Computed values

crystal, case, functional, remark, result
gas-phase negative-ion formation process PbF + e⁻ → F⁻ + Pb, -, B2GP-PLYP-D3(BJ)//ωB97X-D3(BJ), not checked against measurements; an atom's spin-orbit lowering may be too small, thermochemical threshold at 0 K 0.76 eV
W replacing Si at the (112)[1-10] STGB in C11b MoSi2, area per solute atom of 0.82 nm², RPBE, not checked against measurements, "ΔW_sep per solute atom (Rice-Wang), as-cleaved solute site, negative for embrittlement 0.25 eV"
non-crystalline In–Ga–Zn oxide with [In]:[Ga]:[Zn] = 1:3:6, "In atom (bonded to 4 O; 3.65 Å from the defect) at an O vacancy holding one H (charge -1; as H on metal; the missing O was bonded to 2 Ga and 2 Zn; nearest metals Ga at 1.3 Å, Zn at 1.8 Å, Zn at 2.0 Å, Zn at 3.1 Å and Ga at 3.6 Å)", HSE06 on r²SCAN geometries, "such values missed their lab check, which had only other elements; a learned potential made the glass; metals trap two of the electrons, and in HSE06 such forms are almost never as stable as charge +1; includes a lasting rearrangement of the glass", C_Q(¹¹⁵In) -242 MHz
reaction Me-amd* → CH3NC(CH3)NCH2* + H* on Ni-terminated δ-Ni2Si(100) (axes b < a < c), "Me-amd: N,N'-dimethylacetamidinate", r²SCAN+rVV10//rev-vdW-DF2, the same calculation in rev-vdW-DF2 missed its lab check, activation barrier relative to the adsorbed reactant 0.83 eV
non-crystalline In–Ga–Zn oxide with [In]:[Ga]:[Zn] = 1:3:2, "In atom (neighbours O at 2.05, 2.10, 2.11, 2.24 and 2.27 Å; nearest metal Ga at 3.03 Å; 4.26 Å from the defect) at an O vacancy (charge +1; the missing O was bonded to 1 In and 2 Zn; nearest metals In at 2.0 Å, Zn at 2.0 Å, Zn at 2.5 Å, In at 3.4 Å and In at 3.4 Å)", r²SCAN, not checked against measurements; a learned potential made the glass; this method's Ga and In couplings were 30 to 70% too small in two measured radicals; the isotropic part lacks core polarization; this form is never the stable one in HSE06, isotropic hyperfine parameter a for In-115 56.4 MHz; ¹¹⁵In hyperfine coupling tensor principal component (smallest in magnitude) 55.8 MHz; ¹¹⁵In HFCC (intermediate-magnitude principal component) 56.3 MHz; A_max(¹¹⁵In) (hyperfine principal value of largest magnitude) 57.1 MHz
amorphous InGaZnO4 of low density (5.53 g/cm³), "O atom (bonded to 1 Ga and 3 Zn; 2.91 Å from the defect) at an O vacancy holding one H (charge +1; as H on metal; the missing O was bonded to 1 In and 2 Zn; nearest metals Zn at 1.5 Å, Zn at 1.6 Å, In at 2.5 Å, Ga at 2.9 Å and Zn at 3.4 Å)", r²SCAN, such values missed their lab check; a learned potential made the glass, ¹⁷O C_Q 1.55 MHz; EFG asymmetry parameter η 0.62
gaseous Nb(NtBu)F, name: (tert-butylimido)fluoroniobium, ωB97M-V//ωB97X-D3(BJ), not checked against measurements; spin-contaminated, vertical electron affinity EA_v 0.99 eV
gaseous (ethyldimethylamine)trihydridoaluminium (AlH3(NEtMe2)), "C atom (bonded to 2 H, N and C), single molecule in vacuum", RPBE ΔSCF on r²SCAN+rVV10 geometries, "its lab check passed, but lacked some of these elements", "C 1s binding energy (referenced to the vacuum level, calibrated to one measured line) 291.98 eV; XPS chemical shift of C 1s vs. C bonded to 4 H in CH4(g) 1.14 eV"